{"formula": "Pb4Ti3GeO12", "sg": "I4mm", "xc": "r²SCAN", "magnetic moment per atom [μ_B/atom]": 0.0}
{"formula": "CaAs2O6", "sg": "P-31m", "case": "temperature: 300", "xc": "Boltzmann equation in r2SCAN", "average κL at 300 K (BTE, r2SCAN) [W/(m·K)]": 17.04, "smallest principal value of the lattice thermal conductivity tensor at 300 K from the Boltzmann transport equation with r²SCAN [W/(m·K)]": 7.78, "r2SCAN Boltzmann-transport lattice thermal conductivity anisotropy (highest/lowest direction) at 300 K": 2.78, "average relative linewidth ⟨Γ/ω⟩ at 300 K from the r2SCAN phonon Boltzmann equation [%]": 0.85, "r2SCAN BTE coherent share of κ_lat at 300 K [%]": 1.92}
{"formula": "AlYTe₂Cl₂", "sg": "P2/c", "xc": "r²SCAN", "magnetic moment per atom [μ_B/atom]": 0.0}
{"formula": "Cr₇Au₃O₁₂", "sg": "P-31m", "xc": "r2SCAN+U", "V/N [Å³ per atom]": 11}
{"formula": "Be₂Cu(311) surface", "sg": "Fd-3m", "xc": "r²SCAN", "E_vac − EF [eV]": 5.0}
{"formula": "SnAlSbO₆(11-22) surface", "sg": "P312", "xc": "r²SCAN", "specific surface energy [J/m²]": 1.6}
{"formula": "RuTiYO₆", "sg": "C2/m", "xc": "HSE06", "magnetic moment per atom [μ_B/atom]": 0.0}
{"formula": "Be₂ZnAg₆Si₃Se₁₂", "sg": "I-4", "xc": "r²SCAN", "magnetic moment per atom [μ_B/atom]": 0.0}
{"formula": "Ta₂EuO₆", "sg": "Pnma", "xc": "r²SCAN", "ΔEf [eV per atom]": -3.3}
{"formula": "LiSc2CoC4", "sg": "Immm", "xc": "r²SCAN", "V/N [Å³ per atom]": 11}
{"formula": "Sc₂MgS₃", "sg": "Immm", "xc": "r2SCAN+rVV10", "ρ [g cm⁻³]": 3.32, "energy relative to competing phases [meV per atom]": 72, "cohesive energy (E_coh) [eV per atom]": 5.18, "density of states at the Fermi level [per eV per atom]": 0.41}
{"formula": "ScYCa₄N₄", "sg": "R3m", "xc": "r²SCAN", "V/N [Å³ per atom]": 20}